tetragonal MoRu<sub>2</sub>Ni<sub>2</sub> (space group I4mm) (applied [001]–[110] shear of +1.5%) was studied in DFT-r2SCAN, where its min. optical phonon freq. at Γ (imag. as negative) equals 112.3 cm^-1.

hexagonal Al<sub>3</sub>PAs<sub>2</sub> (space group P6<sub>3</sub>mc) was studied in DFT-r2SCAN, where its min. optical phonon freq. at Γ (imag. as negative) equals 48.72 cm^-1, its mean phonon thermal conductivity κ<sub>ph</sub> at a temperature of 300 K equals 55.40 W/m-K, its in-plane (⊥ c) lattice thermal conductivity at room temperature equals 63.82 W/m-K, its lattice thermal conductivity parallel to c (300 K) equals 38.57 W/m-K and its mean κ<sub>lat</sub> of the monoisotopic crystal at room temperature equals 55.40 W/m-K.

3R-copper indium oxide was studied in PBEsol+D3(BJ), where its min. optical phonon freq. at Γ (imag. as negative) equals 124.1 cm^-1.

rhombohedral PbCd<sub>5</sub>Te<sub>6</sub> (space group R3) was studied in SevenNet-0 (machine-learned potential), where its min. optical phonon freq. at Γ (imag. as negative) equals 25.31 cm^-1.

rhombohedral In<sub>2</sub>B<sub>2</sub>PSb<sub>3</sub> (space group R3m) was studied in DFT-r2SCAN, where its min. optical phonon freq. at Γ (imag. as negative) equals 29.76 cm^-1.

Within rVV10, Ti3Sn2S5Se5 (space group P3m1) (on the lattice of Hf3Sn2S5Se5) is found to have a min. optical phonon freq. at Γ (imag. as negative) of -117.0 cm^-1.

orthorhombic Pb<sub>3</sub>Ge<sub>5</sub> (space group Amm2) (+0.75% (010) biaxial strain) was studied in PET-OMat-S (machine-learned potential) (remark: doubtful: it relaxed to a cell whose proportions differ from the given one's by over 8%), where its min. optical phonon freq. at Γ (imag. as negative) equals 17.75 cm^-1.

Within HISS, BaScAu2Ga2 (space group P-3m1) is found to have a min. optical phonon freq. at Γ (imag. as negative) of 57.59 cm^-1.